Computed values

hexagonal ScAlCO (space group #186), at 300 K; r²SCAN; percentage ratio of third-order to harmonic forces under classical thermal sampling 14; % of heat-carrying phonon scattering from 4ph processes 3; 100 × κ_C/(κ_P + κ_C) 1